Relaxed structures from a DFT study of Sc on Al's site next to Ti on Al's site in AlN (P63mc)

They can include metastable forms and reference structures, such as a clean host or a free molecule. Learned potentials proposed many of the starting structures, and made any amorphous part.

A periodic cell (Al148N150ScTi, charge +1), relaxed in DD-r2SCAN (23.6% exact exchange):
300
Lattice="15.468 0 0 -7.734 13.3956 0 0 0 14.8518" pbc="T T T"
Al -0.001 1.786 0
Al 3.091 1.786 0
Al 6.185 1.782 0.001
Al 9.28 1.783 0
Al 12.374 1.784 0.001
Al -1.546 4.464 0.001
Al 1.544 4.464 0
Al 4.636 4.464 0.002
Al 7.73 4.46 0.021
Al 10.83 4.46 0.012
Al -3.087 7.146 0.012
Al 0 7.146 0
Al 3.088 7.146 0.001
Al 6.18 7.145 0.021
Al 9.28 7.145 0.004
Al -4.637 9.829 0.012
Al -1.546 9.825 0
Al 1.544 9.825 0
Al 4.636 9.825 0
Al 7.73 9.83 0.012
Al -6.188 12.505 0.001
Al -3.093 12.504 0
Al -0.001 12.501 0
Al 3.091 12.502 0
Al 6.184 12.505 0.001
N -0.001 1.786 1.89
N 3.091 1.786 1.891
N 6.186 1.784 1.891
N 9.279 1.783 1.891
N 12.373 1.785 1.891
N -1.547 4.464 1.891
N 1.545 4.465 1.891
N 4.636 4.464 1.892
N 7.732 4.465 1.917
N 10.828 4.463 1.903
N -3.092 7.145 1.901
N -0.001 7.146 1.89
N 3.09 7.146 1.891
N 6.185 7.144 1.917
N 9.278 7.144 1.909
N -4.64 9.826 1.901
N -1.546 9.825 1.89
N 1.545 9.824 1.89
N 4.636 9.825 1.89
N 7.731 9.827 1.902
N -6.189 12.504 1.891
N -3.094 12.503 1.89
N -0.001 12.502 1.89
N 3.091 12.502 1.89
N 6.185 12.503 1.891
Al 1.544 0.894 2.474
Al 4.637 0.891 2.472
Al 7.732 0.89 2.473
Al 10.828 0.89 2.472
Al 13.921 0.894 2.473
Al -0.001 3.571 2.474
Al 3.087 3.569 2.474
Al 6.176 3.564 2.471
Al 9.286 3.563 2.472
Al 12.379 3.568 2.474
Al -1.543 6.249 2.473
Al 4.627 6.247 2.471
Al 1.542 6.25 2.472
Al 7.735 6.253 2.485
Al 10.832 6.25 2.476
Al -3.089 8.934 2.475
Al -0.001 8.931 2.473
Al 3.089 8.932 2.473
Al 6.18 8.941 2.472
Al 9.281 8.936 2.476
Al -4.641 11.616 2.473
Al -1.547 11.61 2.473
Al 1.545 11.609 2.474
Al 4.637 11.613 2.472
Al 7.732 11.617 2.474
N 1.544 0.894 4.365
N 4.636 0.892 4.362
N 7.732 0.892 4.365
N 10.828 0.891 4.364
N 13.921 0.894 4.363
N -0.001 3.571 4.365
N 3.089 3.57 4.366
N 6.175 3.565 4.364
N 9.284 3.563 4.364
N 12.378 3.569 4.364
N -1.543 6.248 4.362
N 1.543 6.249 4.363
N 4.627 6.246 4.364
N 7.734 6.252 4.418
N 10.83 6.251 4.378
N -3.091 8.933 4.363
N -0.001 8.931 4.364
N 3.091 8.931 4.365
N 6.18 8.94 4.364
N 9.281 8.934 4.378
N -4.642 11.616 4.362
N -1.548 11.61 4.364
N 1.545 11.61 4.365
N 4.638 11.612 4.364
N 7.732 11.616 4.364
Al -0.002 1.786 4.948
Al 3.09 1.784 4.948
Al 6.182 1.774 4.944
Al 9.282 1.773 4.947
Al 12.375 1.782 4.946
Al 7.73 4.431 4.901
Al -1.545 4.464 4.948
Al 1.542 4.465 4.948
Al 4.629 4.46 4.945
Al 10.834 4.454 4.938
Al -3.078 7.15 4.939
Al 0 7.146 4.946
Al 3.079 7.147 4.944
Al 6.155 7.16 4.901
Al 9.301 7.157 4.935
Al -4.629 9.836 4.939
Al -1.544 9.826 4.949
Al 1.543 9.825 4.948
Al 4.629 9.832 4.947
Al 7.726 9.836 4.938
Al -6.188 12.507 4.948
Al -3.093 12.503 4.946
Al -0.002 12.5 4.948
Al 3.091 12.502 4.947
Al 6.183 12.507 4.947
N -0.002 1.786 6.84
N 3.092 1.785 6.84
N 6.182 1.771 6.836
N 9.281 1.773 6.84
N 12.373 1.78 6.837
N 7.726 4.404 6.815
N 10.829 4.449 6.827
N -1.547 4.466 6.841
N 1.544 4.466 6.84
N 4.636 4.464 6.841
N 0.002 7.148 6.836
N 3.077 7.149 6.836
N -3.071 7.153 6.825
N 6.129 7.17 6.815
N -4.623 9.841 6.825
N -1.544 9.826 6.841
N 1.543 9.825 6.84
N 4.628 9.832 6.84
N 7.72 9.834 6.828
N -6.188 12.504 6.841
N -3.09 12.504 6.836
N -0.001 12.5 6.84
N 3.089 12.501 6.839
N 6.181 12.506 6.837
N 9.312 7.164 6.89
Ti 7.692 6.228 7.338
Al 1.543 0.895 7.426
Al 4.633 0.885 7.426
Al 7.731 0.883 7.426
Al 10.831 0.884 7.426
Al 13.921 0.894 7.425
Al 6.148 3.531 7.432
Al 9.309 3.538 7.428
Al -0.001 3.57 7.426
Al 3.08 3.565 7.426
Al 12.386 3.559 7.424
Al 4.584 6.24 7.432
Al 10.903 6.22 7.409
Al -1.531 6.251 7.425
Al 1.535 6.251 7.426
Al -3.086 8.936 7.423
Al 0 8.932 7.425
Al 3.083 8.935 7.426
Al 6.171 8.973 7.428
Al 9.291 9.013 7.41
Al -4.634 11.625 7.425
Al -1.547 11.61 7.425
Al 1.544 11.609 7.425
Al 4.634 11.619 7.426
Al 7.728 11.628 7.424
N 7.582 6.164 9.219
N 1.545 0.898 9.315
N 4.637 0.894 9.315
N 7.732 0.892 9.318
N 10.827 0.891 9.317
N 13.921 0.894 9.315
N 6.163 3.543 9.314
N 12.392 3.546 9.314
N 0.003 3.569 9.315
N 3.087 3.57 9.315
N 9.28 3.574 9.315
N -1.515 6.247 9.315
N 1.545 6.249 9.315
N 4.602 6.246 9.314
N 10.963 6.176 9.271
N -3.096 8.93 9.318
N 0.001 8.931 9.317
N 3.091 8.931 9.318
N 6.188 8.93 9.315
N 9.282 9.086 9.271
N -4.628 11.641 9.315
N -1.546 11.611 9.317
N 1.546 11.61 9.316
N 4.637 11.611 9.317
N 7.719 11.639 9.314
Al -0.001 1.786 9.902
Al 3.09 1.785 9.903
Al 6.178 1.766 9.909
Al 9.281 1.776 9.906
Al 12.379 1.774 9.906
Al 7.702 4.401 9.907
Al 10.862 4.43 9.908
Al -1.539 4.461 9.901
Al 1.543 4.464 9.902
Al 4.624 4.457 9.907
Al -3.043 7.139 9.906
Al 0.011 7.147 9.906
Al 3.071 7.148 9.909
Al 6.115 7.151 9.907
Sc 9.292 7.152 9.855
Al -1.544 9.826 9.903
Al 1.544 9.827 9.903
Al 4.631 9.831 9.906
Al -4.62 9.872 9.907
Al 7.72 9.873 9.908
Al -6.188 12.513 9.901
Al -3.087 12.512 9.906
Al 0.001 12.5 9.903
Al 3.089 12.501 9.904
Al 6.178 12.515 9.906
N -0.002 1.786 11.792
N 3.093 1.786 11.793
N 6.186 1.786 11.797
N 9.279 1.789 11.794
N 12.373 1.784 11.795
N -1.548 4.465 11.793
N 1.546 4.466 11.793
N 4.639 4.466 11.795
N 7.73 4.469 11.788
N 10.828 4.464 11.797
N -3.092 7.143 11.797
N 0.002 7.146 11.796
N 3.092 7.145 11.797
N 6.188 7.14 11.788
N -4.642 9.827 11.797
N -1.548 9.824 11.793
N 1.546 9.824 11.792
N 4.641 9.822 11.794
N 7.732 9.826 11.797
N -6.189 12.503 11.793
N -3.092 12.505 11.796
N 0 12.503 11.792
N 3.092 12.503 11.793
N 6.184 12.504 11.795
N 9.277 7.143 11.904
Al 1.545 0.894 12.377
Al 4.637 0.893 12.382
Al 7.733 0.891 12.38
Al 10.827 0.892 12.379
Al 13.921 0.894 12.38
Al -0.001 3.571 12.377
Al 3.089 3.57 12.379
Al 6.181 3.568 12.386
Al 9.281 3.572 12.385
Al 12.378 3.568 12.383
Al -1.542 6.25 12.382
Al 1.544 6.25 12.382
Al 4.633 6.25 12.386
Al 7.72 6.244 12.419
Al 10.842 6.244 12.413
Al -3.093 8.932 12.382
Al -0.001 8.932 12.379
Al 3.09 8.932 12.38
Al 6.187 8.932 12.385
Al 9.281 8.948 12.413
Al -4.64 11.616 12.382
Al -1.547 11.61 12.379
Al 1.545 11.61 12.378
Al 4.638 11.611 12.379
Al 7.731 11.617 12.383
N 1.545 0.894 14.267
N 4.638 0.894 14.27
N 7.733 0.893 14.269
N 10.826 0.893 14.268
N 13.92 0.893 14.269
N -0.001 3.572 14.267
N 3.092 3.572 14.268
N 6.187 3.573 14.275
N 9.277 3.575 14.276
N 12.374 3.571 14.272
N 7.722 6.245 14.3
N 10.835 6.246 14.296
N -1.546 6.251 14.272
N 1.546 6.251 14.27
N 4.64 6.253 14.275
N -3.096 8.93 14.274
N -0.001 8.931 14.268
N 3.092 8.931 14.269
N 6.187 8.927 14.276
N 9.279 8.941 14.296
N -4.641 11.612 14.272
N -1.548 11.61 14.268
N 1.545 11.61 14.268
N 4.639 11.609 14.268
N 7.732 11.611 14.272

A periodic cell (Al148N150ScTi, net moment 1 μB), relaxed in DD-r2SCAN (23.6% exact exchange):
300
Lattice="15.468 0 0 -7.734 13.3956 0 0 0 14.8518" pbc="T T T"
Al 0 1.786 0
Al 3.091 1.786 0.001
Al 6.186 1.782 0.002
Al 9.28 1.783 0
Al 12.374 1.785 0
Al -1.546 4.464 -0.001
Al 1.545 4.464 0.001
Al 4.636 4.463 0.002
Al 7.731 4.465 0.014
Al 10.83 4.461 0.006
Al -3.091 7.145 0.004
Al -0.001 7.145 -0.001
Al 3.089 7.146 0.002
Al 6.184 7.143 0.014
Al -4.64 9.826 0.004
Al -1.548 9.823 -0.001
Al 1.544 9.824 0.001
Al 4.637 9.825 0
Al 7.731 9.828 0.006
Al -6.188 12.504 -0.001
Al -3.094 12.502 -0.001
Al -0.001 12.501 0.001
Al 3.092 12.502 0
Al 6.185 12.504 0
N 0 1.787 1.89
N 3.093 1.787 1.891
N 6.187 1.783 1.89
N 9.28 1.781 1.888
N 12.374 1.785 1.89
N -1.545 4.464 1.889
N 1.546 4.465 1.891
N 4.637 4.464 1.891
N 7.733 4.469 1.913
N 10.831 4.462 1.894
N -3.091 7.146 1.893
N 0 7.146 1.888
N 3.09 7.147 1.89
N 6.189 7.143 1.913
N 9.276 7.142 1.904
N -4.638 9.826 1.893
N -1.546 9.825 1.888
N 1.545 9.824 1.891
N 4.636 9.826 1.888
N 7.732 9.828 1.894
N -6.188 12.506 1.889
N -3.093 12.503 1.888
N 0 12.502 1.891
N 3.092 12.502 1.89
N 6.186 12.504 1.89
Al 1.546 0.894 2.475
Al 4.639 0.892 2.473
Al 7.734 0.891 2.475
Al 10.828 0.891 2.473
Al 13.922 0.894 2.474
Al 0.001 3.572 2.475
Al 3.091 3.571 2.477
Al 6.18 3.567 2.472
Al 9.286 3.565 2.469
Al 12.379 3.57 2.474
Al -1.543 6.25 2.471
Al 4.632 6.249 2.472
Al 10.831 6.25 2.472
Al 1.545 6.251 2.473
Al 7.736 6.253 2.507
Al -3.091 8.932 2.472
Al -0.001 8.931 2.474
Al 3.091 8.932 2.475
Al 6.183 8.94 2.469
Al 9.281 8.935 2.472
Al -4.641 11.614 2.471
Al -1.547 11.609 2.474
Al 1.546 11.61 2.475
Al 4.639 11.612 2.473
Al 7.733 11.615 2.474
N 1.547 0.896 4.365
N 4.637 0.892 4.361
N 7.735 0.891 4.366
N 10.831 0.89 4.362
N 13.923 0.895 4.363
N 0.002 3.572 4.365
N 3.093 3.572 4.368
N 6.176 3.563 4.358
N 9.291 3.558 4.353
N 12.382 3.568 4.362
N -1.539 6.248 4.358
N 1.544 6.25 4.361
N 4.626 6.247 4.358
N 10.839 6.247 4.363
N 7.736 6.253 4.445
N -3.089 8.933 4.359
N 0 8.931 4.364
N 3.092 8.933 4.366
N 6.18 8.947 4.353
N 9.283 8.943 4.363
N -4.64 11.619 4.358
N -1.547 11.61 4.364
N 1.547 11.61 4.366
N 4.639 11.615 4.362
N 7.734 11.619 4.362
Al 0.001 1.787 4.949
Al 3.094 1.786 4.95
Al 6.184 1.776 4.949
Al 12.377 1.783 4.948
Al 7.736 4.418 4.929
Al -1.543 4.465 4.948
Al 1.546 4.466 4.95
Al 10.833 4.456 4.939
Al -3.077 7.147 4.938
Al 0.002 7.145 4.947
Al 3.083 7.147 4.949
Al 6.147 7.171 4.929
Al -4.63 9.837 4.938
Al 7.728 9.834 4.939
Al -6.186 12.507 4.948
Al -3.093 12.504 4.947
Al 3.093 12.503 4.95
Al 6.186 12.507 4.948
Al 9.286 1.775 4.951
Al 4.639 4.465 4.95
Al 9.32 7.167 4.96
Al -1.544 9.825 4.95
Al 1.545 9.825 4.951
Al 4.633 9.834 4.951
Al 0 12.501 4.951
N 0.001 1.787 6.84
N 3.095 1.788 6.842
N 6.178 1.758 6.837
N 9.294 1.756 6.842
N 12.377 1.78 6.838
N 7.749 4.319 6.809
N 10.835 4.446 6.826
N -1.542 4.464 6.841
N 1.548 4.466 6.842
N 4.647 4.47 6.845
N 0.005 7.148 6.836
N -3.05 7.152 6.821
N 3.065 7.151 6.837
N 6.068 7.231 6.809
N -1.542 9.827 6.84
N 1.542 9.827 6.841
N 7.721 9.84 6.826
N -4.612 9.858 6.821
N 4.62 9.851 6.842
N -6.186 12.508 6.841
N -3.089 12.506 6.836
N 0 12.498 6.841
N 3.091 12.502 6.84
N 6.183 12.509 6.838
N 9.396 7.211 6.853
Ti 7.675 6.218 7.284
Al 1.547 0.897 7.427
Al 4.635 0.885 7.428
Al 7.735 0.884 7.426
Al 10.836 0.882 7.429
Al 13.924 0.895 7.426
Al 6.171 3.528 7.432
Al 9.31 3.528 7.434
Al 0.003 3.571 7.427
Al 3.093 3.572 7.428
Al 12.385 3.563 7.425
Al 10.9 6.235 7.398
Al -1.528 6.251 7.426
Al 1.537 6.252 7.428
Al 4.594 6.26 7.432
Al -3.089 8.934 7.417
Al 0 8.931 7.425
Al 3.086 8.936 7.426
Al 6.163 8.978 7.434
Al 9.303 9.002 7.398
Al -4.632 11.627 7.426
Al -1.547 11.61 7.425
Al 1.546 11.609 7.425
Al 4.635 11.624 7.429
Al 7.731 11.624 7.425
N 1.546 0.899 9.317
N 4.635 0.889 9.319
N 7.733 0.888 9.32
N 10.829 0.888 9.321
N 13.923 0.894 9.317
N 6.158 3.53 9.318
N 12.395 3.542 9.315
N 0.004 3.569 9.317
N 3.088 3.569 9.317
N 9.282 3.565 9.326
N -1.514 6.247 9.316
N 1.54 6.25 9.319
N 4.589 6.248 9.318
N 7.561 6.152 9.311
N 10.97 6.163 9.264
N -3.098 8.928 9.315
N -0.001 8.931 9.318
N 3.088 8.933 9.32
N 6.181 8.936 9.326
N 9.275 9.099 9.264
N -4.628 11.642 9.316
N -1.547 11.609 9.318
N 1.546 11.609 9.317
N 4.636 11.614 9.321
N 7.718 11.644 9.315
Sc 9.263 7.135 9.799
Al 0 1.786 9.902
Al 3.092 1.786 9.902
Al 6.178 1.764 9.91
Al 9.281 1.776 9.908
Al 12.38 1.773 9.906
Al 7.694 4.415 9.91
Al 10.858 4.428 9.903
Al -1.54 4.46 9.899
Al 1.545 4.465 9.902
Al 4.632 4.461 9.902
Al -3.052 7.134 9.9
Al 0.008 7.146 9.907
Al 3.07 7.148 9.91
Al 6.124 7.135 9.91
Al -1.548 9.823 9.9
Al 1.543 9.826 9.903
Al 4.632 9.829 9.908
Al -4.629 9.865 9.9
Al 7.717 9.869 9.903
Al -6.189 12.511 9.899
Al -3.088 12.51 9.907
Al 0 12.498 9.903
Al 3.089 12.501 9.906
Al 6.178 12.515 9.906
N -0.002 1.786 11.793
N 3.093 1.785 11.794
N 6.184 1.779 11.8
N 9.279 1.782 11.798
N 12.374 1.782 11.797
N -1.547 4.464 11.793
N 1.545 4.465 11.794
N 4.639 4.465 11.797
N 7.727 4.452 11.803
N 10.829 4.46 11.797
N -3.092 7.142 11.794
N 0 7.146 11.797
N 3.086 7.146 11.8
N 6.172 7.146 11.803
N -4.642 9.827 11.794
N -1.549 9.822 11.792
N 1.544 9.824 11.793
N 4.636 9.825 11.798
N 7.729 9.828 11.797
N -6.189 12.504 11.793
N -3.093 12.502 11.797
N -0.001 12.5 11.793
N 3.09 12.501 11.796
N 6.183 12.505 11.797
N 9.276 7.142 11.881
Al 1.545 0.894 12.377
Al 4.637 0.891 12.382
Al 7.732 0.889 12.381
Al 10.827 0.891 12.38
Al 13.921 0.894 12.381
Al -0.001 3.571 12.377
Al 3.091 3.571 12.377
Al 6.181 3.565 12.387
Al 9.279 3.57 12.383
Al 12.376 3.569 12.38
Al -1.546 6.249 12.379
Al 1.543 6.25 12.382
Al 7.719 6.243 12.392
Al 10.832 6.246 12.397
Al 4.631 6.25 12.387
Al -3.097 8.929 12.376
Al -0.003 8.931 12.378
Al 3.089 8.932 12.38
Al 6.184 8.931 12.383
Al 9.278 8.937 12.397
Al -4.642 11.612 12.379
Al -1.548 11.608 12.378
Al 1.544 11.609 12.379
Al 4.638 11.611 12.38
Al 7.731 11.614 12.38
N 1.546 0.894 14.267
N 4.638 0.893 14.271
N 7.733 0.891 14.27
N 10.827 0.892 14.269
N 13.921 0.894 14.27
N 0 3.572 14.267
N 3.091 3.571 14.268
N 6.185 3.57 14.278
N 9.278 3.572 14.277
N 12.375 3.57 14.27
N 7.722 6.245 14.286
N 10.833 6.246 14.287
N -1.547 6.25 14.269
N 1.545 6.25 14.271
N 4.637 6.251 14.278
N -3.095 8.93 14.268
N -0.001 8.931 14.268
N 3.09 8.931 14.27
N 6.186 8.929 14.277
N 9.279 8.938 14.287
N -4.642 11.611 14.269
N -1.548 11.609 14.268
N 1.545 11.609 14.269
N 4.639 11.61 14.269
N 7.732 11.612 14.27
Al 9.276 7.142 14.849

A periodic cell (Al148N150ScTi, charge -1, net moment 2 μB), relaxed in DD-r2SCAN (23.6% exact exchange):
300
Lattice="15.468 0 0 -7.734 13.3956 0 0 0 14.8518" pbc="T T T"
Al -0.007 1.793 0.001
Al 3.076 1.824 0.003
Al 6.197 1.831 0.008
Al 9.279 1.786 0.005
Al 12.371 1.788 0.003
Al -1.55 4.464 0.001
Al 1.536 4.475 0.004
Al 4.638 4.471 -0.001
Al 7.737 4.474 0.004
Al 10.827 4.463 0.003
Al -3.091 7.137 0.001
Al 0.002 7.132 0.004
Al 3.091 7.144 0
Al 6.184 7.143 -0.001
Al 9.266 7.125 0.004
Al -1.523 9.791 0.003
Al 1.55 9.82 -0.001
Al 4.637 9.823 -0.001
Al 0.043 12.49 0.008
Al 3.102 12.503 0.004
Al 6.162 12.501 0.004
N -4.651 9.6 1.833
N -6.387 12.607 1.833
N -0.024 1.823 1.89
N 3.092 1.795 1.899
N 6.218 1.839 1.898
N 9.286 1.79 1.895
N 12.369 1.79 1.892
N -1.549 4.465 1.892
N 1.543 4.472 1.896
N 4.638 4.472 1.895
N 7.738 4.47 1.895
N 10.828 4.46 1.892
N -3.075 7.106 1.89
N 0.003 7.139 1.896
N 3.091 7.144 1.892
N 6.182 7.142 1.893
N 9.258 7.103 1.892
N -1.541 9.819 1.899
N 1.551 9.82 1.895
N 4.635 9.821 1.893
N 7.728 9.821 1.888
N 0.06 12.505 1.898
N 3.099 12.505 1.895
N 6.139 12.505 1.892
N -2.873 12.631 1.99
Ti -4.631 11.616 2.205
Al 1.517 0.918 2.476
Al 7.735 0.895 2.477
Al 10.828 0.894 2.477
Al 13.917 0.895 2.472
Al 4.679 0.954 2.516
Al -0.007 3.585 2.481
Al 3.09 3.578 2.481
Al 6.195 3.596 2.486
Al 9.28 3.573 2.477
Al 12.374 3.573 2.476
Al -1.54 6.241 2.481
Al 7.724 6.243 2.483
Al 10.826 6.248 2.472
Al 1.548 6.253 2.481
Al 4.637 6.254 2.477
Al -3.088 8.893 2.476
Al 0.002 8.926 2.481
Al 3.093 8.927 2.477
Al 6.185 8.93 2.473
Al 9.265 8.888 2.479
Al -1.476 11.615 2.516
Al 1.57 11.606 2.486
Al 4.627 11.607 2.483
Al 7.688 11.619 2.479
N 1.543 0.906 4.371
N 4.648 0.931 4.402
N 7.736 0.895 4.375
N 10.828 0.894 4.369
N 13.919 0.895 4.366
N -0.002 3.578 4.373
N 3.091 3.581 4.373
N 6.191 3.585 4.378
N 9.281 3.574 4.369
N 12.374 3.573 4.368
N -1.544 6.248 4.373
N 10.827 6.25 4.366
N 1.548 6.253 4.371
N 4.639 6.254 4.369
N 7.73 6.252 4.374
N -3.085 8.922 4.371
N 0.006 8.926 4.373
N 3.095 8.929 4.369
N 6.185 8.93 4.366
N 9.274 8.923 4.371
N -4.632 11.615 4.423
N -1.511 11.598 4.403
N 1.559 11.608 4.378
N 4.638 11.608 4.374
N 7.724 11.609 4.371
Al 12.375 1.787 4.95
Al 10.828 4.467 4.95
Al -4.637 9.845 4.929
Al 7.737 9.826 4.947
Al -6.168 12.496 4.929
Al -3.095 12.503 4.913
Al -0.001 1.787 4.951
Al 3.09 1.791 4.961
Al 6.194 1.797 4.968
Al 9.282 1.788 4.951
Al -1.548 4.465 4.955
Al 1.545 4.468 4.954
Al 4.639 4.469 4.955
Al 7.737 4.47 4.957
Al -3.094 7.144 4.951
Al 0 7.143 4.954
Al 3.093 7.145 4.953
Al 6.186 7.147 4.952
Al 9.281 7.146 4.952
Al -1.545 9.82 4.961
Al 1.549 9.822 4.955
Al 4.641 9.823 4.952
Al 0.012 12.504 4.968
Al 3.098 12.504 4.957
Al 6.188 12.504 4.952
N -0.005 1.79 6.842
N 9.284 1.789 6.842
N 12.373 1.788 6.841
N -1.549 4.465 6.845
N 1.545 4.468 6.844
N 4.639 4.469 6.845
N 7.736 4.467 6.847
N 10.827 4.464 6.841
N -3.093 7.139 6.842
N 0 7.143 6.844
N 3.093 7.145 6.844
N 6.185 7.145 6.843
N 9.28 7.141 6.843
N -4.64 9.815 6.842
N 1.549 9.822 6.845
N 4.639 9.823 6.843
N 7.731 9.823 6.841
N -6.196 12.508 6.842
N -3.081 12.511 6.839
N 3.095 12.505 6.847
N 6.183 12.505 6.843
N 3.091 1.791 6.854
N 6.194 1.793 6.858
N -1.545 9.82 6.854
N 0.009 12.506 6.858
Al 1.542 0.891 7.42
Al 4.642 0.888 7.425
Al 7.738 0.897 7.43
Al 10.828 0.895 7.427
Al 13.919 0.894 7.423
Al -0.002 3.573 7.425
Al 3.092 3.575 7.426
Al 6.187 3.577 7.429
Al 9.282 3.573 7.427
Al 12.373 3.572 7.426
Al -1.548 6.251 7.425
Al 1.546 6.252 7.427
Al 4.639 6.253 7.428
Al 7.733 6.253 7.425
Al 10.827 6.251 7.423
Al -3.098 8.929 7.42
Al 0.001 8.929 7.426
Al 3.093 8.93 7.428
Al 6.187 8.931 7.423
Al 9.283 8.932 7.417
Al -4.634 11.614 7.394
Al -1.551 11.615 7.425
Al 1.55 11.608 7.429
Al 4.641 11.609 7.425
Al 7.735 11.612 7.417
N 1.54 0.895 9.311
N 4.639 0.889 9.328
N 7.738 0.896 9.315
N 10.826 0.894 9.317
N 13.916 0.895 9.312
N -0.002 3.574 9.315
N 3.092 3.578 9.313
N 6.185 3.577 9.317
N 9.28 3.572 9.317
N 12.372 3.572 9.317
N -1.547 6.25 9.315
N 10.826 6.248 9.312
N 1.546 6.252 9.316
N 4.638 6.252 9.318
N 7.73 6.251 9.313
N -3.096 8.925 9.311
N 0.004 8.927 9.313
N 3.092 8.929 9.318
N 6.182 8.929 9.313
N 9.276 8.927 9.31
N -4.639 11.611 9.31
N -1.552 11.612 9.328
N 1.549 11.607 9.317
N 4.637 11.608 9.313
N 7.728 11.608 9.31
Al -0.004 1.787 9.896
Al 3.087 1.79 9.888
Al 6.19 1.789 9.894
Al 9.28 1.787 9.905
Al 12.372 1.786 9.902
Al -1.549 4.465 9.9
Al 1.544 4.466 9.9
Al 4.638 4.466 9.902
Al 7.733 4.466 9.9
Al 10.826 4.465 9.902
Al -3.096 7.142 9.896
Al -0.001 7.143 9.9
Al 3.092 7.144 9.902
Al 6.185 7.145 9.9
Al 9.279 7.142 9.893
Al -4.644 9.823 9.888
Al -1.548 9.817 9.888
Al 1.545 9.822 9.902
Al 4.639 9.823 9.9
Al 7.731 9.823 9.89
Al -6.19 12.502 9.888
Al -3.102 12.499 9.925
Al 0.003 12.505 9.894
Al 3.093 12.503 9.9
Al 6.184 12.504 9.893
N -0.01 1.79 11.784
N 3.079 1.799 11.769
N 6.197 1.795 11.776
N 9.28 1.787 11.795
N 12.37 1.787 11.792
N -1.551 4.464 11.789
N 1.541 4.468 11.788
N 4.637 4.466 11.792
N 7.735 4.465 11.787
N 10.826 4.463 11.792
N -3.096 7.136 11.784
N -0.001 7.139 11.788
N 3.091 7.144 11.792
N 6.184 7.143 11.789
N 9.277 7.133 11.778
N -4.648 9.809 11.779
N -1.544 9.806 11.769
N 1.545 9.822 11.792
N 4.636 9.823 11.789
N 7.725 9.819 11.777
N -6.205 12.505 11.779
N 0.011 12.508 11.776
N 3.093 12.505 11.787
N 6.174 12.507 11.778
N -3.107 12.496 11.855
Al 1.542 0.899 12.362
Al 4.635 0.934 12.36
Al 7.731 0.892 12.378
Al 10.826 0.892 12.378
Al 13.917 0.892 12.375
Al -0.004 3.573 12.374
Al 3.087 3.577 12.378
Al 6.188 3.577 12.376
Al 9.278 3.572 12.378
Al 12.372 3.572 12.376
Al -1.549 6.249 12.374
Al 7.731 6.249 12.373
Al 10.824 6.25 12.375
Al 1.544 6.251 12.377
Al 4.638 6.251 12.378
Al -3.092 8.925 12.362
Al 0 8.923 12.378
Al 3.092 8.93 12.378
Al 6.183 8.929 12.376
Al 9.267 8.917 12.362
Al -4.689 11.582 12.395
Al -1.515 11.586 12.36
Al 1.55 11.61 12.376
Al 4.636 11.61 12.373
Al 7.714 11.606 12.362
N 1.54 0.913 14.244
N 4.637 1.069 14.215
N -3.08 8.916 14.244
N 9.237 8.881 14.238
N -1.397 11.521 14.215
N 7.668 11.598 14.238
N 7.73 0.892 14.272
N 10.827 0.894 14.269
N 13.915 0.894 14.267
N -0.006 3.578 14.263
N 3.076 3.606 14.267
N 6.199 3.606 14.263
N 9.28 3.572 14.269
N 12.372 3.572 14.267
N -1.545 6.245 14.263
N 7.725 6.245 14.261
N 10.825 6.247 14.267
N 1.546 6.252 14.267
N 4.637 6.256 14.267
N 0.02 8.9 14.267
N 3.095 8.926 14.267
N 6.176 8.925 14.265
N -4.822 11.506 14.278
N 1.581 11.604 14.263
N 4.63 11.606 14.261
Al -4.677 9.734 14.838
Al 7.727 9.82 14.843
Al -6.284 12.518 14.838
Sc -3.089 12.506 14.829
